{"formula": "zinc-blende SiGe", "sg": "F-43m", "case": "B on Ge's site next to P on Si's site, an ordered alloy, charge 0, C3v symmetry", "xc": "PBEsol at r²SCAN's lattice", "d(P–B) at the defect (64-atom host supercell, 1 k-point) [angstrom]": 2.064}